ScGaAlN₃ (Cmc2₁)
functional: r2SCAN+D3(BJ)-ATM
calculated largest eigenvalue gap in the neighborhood of the Fermi level: 3.331 eV
calculated HOMO-LUMO gap: 3.331 eV

Cd5ZnS5Te (Cm), neutral S vacancy (site 3 of 5), 36-atom cell
functional: HSE
calculated largest eigenvalue gap in the neighborhood of the Fermi level: 1.771 eV
calculated HOMO-LUMO gap: 1.771 eV

Rb₃SbF₆ (R3), substitutional O on the F site (site 1 of 2), 1 out of 24
functional: r²SCAN
calculated largest eigenvalue gap in the neighborhood of the Fermi level: 2.395 eV
calculated HOMO-LUMO gap: 0.706 eV

AsS₂ (P2₁), substitutional Ga on the S site (site 3 of 8), 1 out of 16
functional: rVV10
calculated largest eigenvalue gap in the neighborhood of the Fermi level: 0.592 eV
calculated HOMO-LUMO gap: 0.024 eV